We ran r²SCAN+rVV10 on a surface W atom (bonded to 10 W, and to C and O of the adsorbate; 0.1 Å above the adsorbate-free surface's top heavy atom; one of 2 alike) beside the adsorbed product of the step CoCp(CO)2 → Co(C5H5)(CO)* + CO* on bare W(110) surface (surface coverage 0.88 nm⁻²) (remark: the product may have lower forms) and found that its minimum bond distance r_min(W–W) is 2.69 Å, its upper end of the W–W bond-length range is 3.17 Å, its bond length between surface W and adsorbate C is 2.21 Å and its bond length between surface W and adsorbate O is 2.23 Å.

We ran HSE06 (partly with r²SCAN force constants) + T-matrix and Boltzmann transport on Cr on C's site in 3C-SiC (F-43m) (charge +1, 3 unpaired electrons, Cr relaxed off the site, like an interstitial beside a vacancy, no free-carrier scattering, 1e20 defects/cm³) (remark: the same calculation in r2SCAN missed its lab check on dopants that give free carriers; the defect's scattering is probably a little low; leaves out scattering by the defect's spin or reorientation; may not be converged in the phonon mesh) and found that its lattice thermal conductivity (LTC) at T = 200 K is 253 W m-1 K-1, its lattice thermal conductivity (LTC) at T = 400 K is 148 W m-1 K-1 and its lattice thermal conductivity (LTC) at T = 600 K is 109 W m-1 K-1.